Simulation summary

With ωB97X-D3(BJ), we obtain for the gas-phase protolysis Ir(acac)(CO)2 + N2H4 → Ir(NH2NH)(CO)2 + Hacac (Hacac: acetylacetone (enol), acac: acetylacetonate) a length of the new iridium–nitrogen bond in the first reaction product of 2.03 Å, a Mayer bond order of the new Ir-N bond in the first product of 1.27, an Ir Hirshfeld charge (first product) of 0.01 e, a d(H–O) of the new bond in the second product of 1.01 Å and a Mayer bond order (MBO) of the newly formed H–O bond in the second product of 0.86.